compound	space group	system	functional	result
(10-11) BiSb2Te4 surface	R-3m, No. 166	Sb-terminated, with Te beneath	r²SCAN+rVV10	outer atoms move out from slab middle (Sb) -0.35 Å
(110) La2Ni2In surface	Pbam, No. 55	In-terminated, with Ni beneath	r2SCAN meta-GGA	outer atoms move out from slab middle (In) -0.04 Å
(110) NiIrO4 surface	I4_1md, No. 109	terminated by 2 O, with NiIr beneath	r2SCAN meta-GGA	outer atoms move out from slab middle (O) 0.15 Å
(10-11) D019 YAl3 surface	P6_3/mmc, No. 194	terminated by 2 Al, with Y beneath	r2SCAN meta-GGA	outer atoms move out from slab middle (Al) -0.14 Å
(111) A15 Nb3Te surface	-	terminated by half a layer of Nb, with Te beneath	r2SCAN meta-GGA	outer atoms move out from slab middle (Nb) -0.23 Å
(101) ErSF surface	P4/nmm, No. 129	S-terminated, with F beneath	r2SCAN meta-GGA	outer atoms move out from slab middle (S) 0.07 Å
(010) AlVMoO7 surface	Pnma, No. 62	terminated by half a layer of O, with half a layer of O, AlVMoO3, 2 O, 2 O and AlVMoO3 beneath	r2SCAN meta-GGA	outer atoms move out from slab middle (O) 0.12 Å
(0001) Ca2NiAl3 surface	P6_3/mmc, No. 194	terminated by half a layer of Ni, with Ca beneath	r2SCAN meta-GGA	outer atoms move out from slab middle (Ni) -0.55 Å